formula	space group	functional	bandgap calculated with the DD-RSH-CAM functional [eV]	experiment
Ag2 Al2 S1 Se3	C2, monoclinic	DD-RSH-CAM	3.13	-
Ag2 Al2 Se1 Te3	C2, monoclinic	DD-RSH-CAM	2.58	-
K1 Na1 O3 Ti1	C2/c, monoclinic	DD-RSH-CAM	7.89	-
chalcopyrite AgGaTe<sub>2</sub>	-	DD-RSH-CAM	1.54	band gap 1.32 eV (chalcopyrite, 298 K, direct)
wurtzite-derived BeSiN<sub>2</sub>	-	DD-RSH-CAM	7.49	-